Calculations on the (110) surface of V2CrMn (space group Fm-3m) (8.1 Å film) with HISS (remark: doubtful: it includes the strain energy of another functional's geometry) yield a surface energy γ of 3.61 J/m².
Calculations on the (010) surface of orthorhombic ScNiP (space group Pnma) (3.7 Å slab) with vdW-DF3-opt2 (remark: doubtful: it includes the strain energy of another functional's geometry) yield a surface energy γ of 2.12 J/m².